Computed values

Formula & Symmetry & Theory & ΔE$_f$ [eV atom⁻¹] \\
\hline
rhombohedral BaNi$_3$ & R-3m, rhombohedral & r2SCAN meta-GGA & 0.0 \\